First-principles data

| formula | space group | method | magnetic moment [μB per atom] |
|---|---|---|---|
| PbS | P-1, No. 2 | r2SCAN+rVV10 | 0.00 |